First-principles data

When O11V2W2 (C2/m) is calculated with DD-RSH-CAM with spin-orbit coupling, the calculated band gap is 3.27 eV.